First-principles data

TcFrF8 (P4/nmm) / r²SCAN shifted to the HSE06 gap / calculated offset of the absorption onset above the band gap 0.42 eV / threshold energy for direct absorption of 10 per micrometer 3.66 eV / direct contribution to the absorption coefficient at 589 nm 0.00 per μm / theoretical maximum power conversion efficiency of a 0.5 μm thick solar cell from direct absorption 3.2 %
PtY6S5 (C2/m) / r2SCAN / incompressibility 85 GPa
Co3Mg2O8 (P63mc) / r²SCAN+U / saturation magnetization 0.27 T
Au7GaSn2Sb2 (I4/mmm) / r2SCAN / average volume per atom 22.7 Å³/atom